First-principles data

Compound & Space group & Method & Remark & top zone-centre optical mode [cm-1] \\
\hline
CuIrS2 & P21/m & DFT (PBEsol) & without LO-TO splitting & 441 \\
CsAlSe2 & Ama2 & PET-MAD-S 1.6+D3(BJ) (machine-learned potential) & without LO-TO splitting & 454 \\
BiSb3Te6 & P2_1/m, monoclinic & PET-MAD-S 1.6 (machine-learned potential) & without LO-TO splitting & 173 \\
TiNbAl & P6_3/mmc, hexagonal & MACE-MPA-0 (machine-learned potential) & without LO-TO splitting & 348 \\